{"formula": "InSb (110) grown on tetragonal BaTiO3 (110)", "xc": "r²SCAN+rVV10 with HSE06 band edges", "valence offset (film less substrate) [eV]": 2.98, "conduction offset (film less substrate) [eV]": -0.21}
{"formula": "CuInTe2 (110) grown on AlSb (110)", "xc": "HSE06", "valence offset (film less substrate) [eV]": 0.01}
{"formula": "Ca2ZnN2 (001) grown on Sr2GeSe4 (100)", "xc": "r²SCAN+rVV10 with HSE06 band edges", "valence offset (film less substrate) [eV]": 2.02, "conduction offset (film less substrate) [eV]": 0.98}
{"formula": "KErTe2 (10-14) grown on AlGaAs2 (112) [zincblende (110)]", "xc": "r²SCAN+rVV10 with HSE06 band edges", "remark": "4f levels left out", "valence offset (film less substrate) [eV]": 0.04, "conduction offset (film less substrate) [eV]": -0.06}
{"formula": "P21/m ZrSe3(001) on P63/mmc BN(0001)", "xc": "r²SCAN+rVV10 with HSE06 band edges", "valence offset (film less substrate) [eV]": 1.07, "conduction offset (film less substrate) [eV]": -3.50}
{"formula": "CaF2 (111) grown on Na4OI2 (001)", "xc": "r²SCAN+rVV10 with HSE06 band edges", "valence offset (film less substrate) [eV]": -4.86, "conduction offset (film less substrate) [eV]": 0.91}
{"formula": "BaSb2O6 (10-12) grown on Ba4Sb2O (001)", "xc": "r²SCAN+rVV10 with HSE06 band edges", "valence offset (film less substrate) [eV]": -3.83, "conduction offset (film less substrate) [eV]": 0.08}
{"formula": "SiO2 (001) (P41212) grown on TaON (100)", "xc": "r²SCAN+rVV10 with HSE06 band edges", "valence offset (film less substrate) [eV]": -1.62, "conduction offset (film less substrate) [eV]": 2.86}
{"formula": "t-HfO2 (100) grown on CdZnTe2 (112) [zincblende (110)]", "xc": "r²SCAN+rVV10 with HSE06 band edges", "valence offset (film less substrate) [eV]": -3.45, "conduction offset (film less substrate) [eV]": 1.33}
{"formula": "R-3 ZnTiO3(10-14) on R-3m LaSb5O12(10-14)", "xc": "r²SCAN+rVV10 with HSE06 band edges", "valence offset (film less substrate) [eV]": -0.11, "conduction offset (film less substrate) [eV]": -0.05}
{"formula": "AgLaOS (001) grown on Ba3MgNb2O9 (01-11)", "xc": "r²SCAN+rVV10 with HSE06 band edges", "valence offset (film less substrate) [eV]": 1.84, "conduction offset (film less substrate) [eV]": -0.03}
{"formula": "P42/mnm SnO2(100) on R-3m KLaO2(0001)", "xc": "r²SCAN+rVV10 with HSE06 band edges", "valence offset (film less substrate) [eV]": -2.88, "conduction offset (film less substrate) [eV]": -5.16}
{"formula": "ZnCN2 (110) grown on InGaAs2 (100) [zincblende (110)]", "xc": "r²SCAN+rVV10 with HSE06 band edges", "valence offset (film less substrate) [eV]": -1.91, "conduction offset (film less substrate) [eV]": 2.45}
{"formula": "AgAlSe2 (101) grown on CuInSe2 (101), lattice match 4", "xc": "r²SCAN+rVV10", "remark": "this method missed its lab check", "valence offset (film less substrate) [eV]": -0.81, "conduction offset (film less substrate) [eV]": 0.95}
{"formula": "AlAs (110) grown on CuInSe2 (110)", "xc": "r²SCAN+rVV10 with HSE06 band edges", "valence offset (film less substrate) [eV]": -0.28}
{"formula": "ε-GaSe (0001) grown on SiS2 (100)", "xc": "r²SCAN+rVV10 with HSE06 band edges", "valence offset (film less substrate) [eV]": 1.57, "conduction offset (film less substrate) [eV]": -0.52}